DFT results

formula & case & theory & remark & d(B–N) between the attacked and leaving atoms [Å] & distance between the attacked B and the F of the molecule [Å] & interatomic distance between the reacting molecule's F and the migrating H [Å] & leaving N–transferred H separation [Å] \\
\hline
sp²-bonded amorphous BN & reaction B-N + HF → B-F + H-N of one molecule with one B-N bond, unreacted molecule adjacent to a 1.48 Å bond picked for a low-energy TS, target B 3-fold coordinated by N, leaving N 3-fold by B at 102° and 143° to the bond & r2SCAN+rVV10 & the glass is a bond-switching model & 1.50 & 2.71 & 0.98 & 2.65 \\